crystal  space group  functional  reflectance (450 nm) [%]  reflectance (550 nm) [%]  reflectance (633 nm) [%]  reflectance (650 nm) [%]
palladium zirconium telluride PdZr2Te4  C2/m  r²SCAN+rVV10  35  40  41  41